compound & space group & system & theory & remark & relaxed ΔW$_{sep}$ per H atom (bulk-to-surface E$_{seg}$, negative if embrittling) [eV] & relative shift of the relaxed separation work from the pure-crystal value [%] & ideal work of separation to form two relaxed surfaces [J/m²] \\
\hline
TiN & Fm-3m & cleavage through a sheet of interstitial H in the (100) plane, 2.79 H per nm² or 1 per 4 primitive cells of the plane, neutral cell, cut between atomic planes 2.12 Å apart, with Ti and N outermost on both sides & PBEsol on rescaled r2SCAN geometries & not checked against measurements & -1.84 & -28.0 & 2.14 \\